DFT results

Q: What does HSE06 hybrid DFT give for CaMgHfZrN4 in P2/m?
A: The highest phonon frequency at q = 0 for the cell used in the calculation is 680.1 cm-1 and the mixing energy relative to Mg2HfZrN4 and Ca2HfZrN4 in the P2/m structure is 40.56 meV per atom.